Computed values

[BEEF-vdW] ordered Sr0.25Ca0.75Cu (P3m1), uniaxial [1-100] strain of -1%: density of states within about 0.2 eV of the Fermi level = 0.561 states/eV per atom
[r2SCAN] nickel digermanide (C2/m), uniaxial [100] strain of +1.5%: density of states within about 0.2 eV of the Fermi level = 0.319 states/eV per atom, energy relative to the unstrained cell = 1.409 meV/atom, uniaxial stress, positive in tension = 2.093 GPa
[PBEsol] tricopper antimonide (P63/mmc): density of states within about 0.2 eV of the Fermi level = 0.251 states/eV per atom
[WC] TaTiRu3Co3 (P-4m2): density of states within about 0.2 eV of the Fermi level = 1.223 states/eV per atom
[PBEsol] Ba2NiPtS6 (P3m1): density of states within about 0.2 eV of the Fermi level = 0.134 states/eV per atom
[MN12-SX] Hf2Ni3CuAl2 (P3m1), at p = 9 GPa: density of states within about 0.2 eV of the Fermi level = 0.233 states/eV per atom
[LDA] HfSe (P63/mmc), on the lattice of TiSe: density of states within about 0.2 eV of the Fermi level = 0.339 states/eV per atom, mean Fermi velocity = 4.609 10⁵ m/s
[MGGAC] molybdenum mononitride (Pnma): density of states within about 0.2 eV of the Fermi level = 0.361 states/eV per atom